{"compound": "CoPt2Ni2", "space_group": "I4mm, no. 107", "system": "V_Pt^× (next to 4 Co, 4 Ni and 4 Pt), supercell of 25 atoms", "method": "DFT-PBEsol", "density of states within about 0.4 eV of the Fermi level [states/eV per atom]": 1.388, "spin polarisation near the Fermi level [%]": -47.11, "net spin moment of the cell [μB]": 18.52, "largest spin moment on one atom [μB]": 1.894}
{"compound": "Pd2Ni6N", "system": "(111) thin film, approximately 8 Å thick, indexed in the ordered unit cell, with Cu on the outermost Ni sites", "method": "DFT (LDA)", "density of states within about 0.2 eV of the Fermi level [states/eV per atom]": 1.155, "largest spin moment on one atom [μB]": 0.004}
{"compound": "ZrNbSn", "space_group": "I4/mmm", "system": "(001) surface, 15.4 Å film", "method": "DFT-HSE06", "density of states within about 0.2 eV of the Fermi level [states/eV per atom]": 0.402}
{"compound": "Ag15In4Sb", "space_group": "P4/mmm, no. 123", "system": "V_In^× (site 2 of 2), 40-atom cell, μ_i = μ_i(pure element)", "method": "WC", "remark": "doubtful: it includes the strain energy of another functional's geometry", "defect formation energy [eV]": 1.47}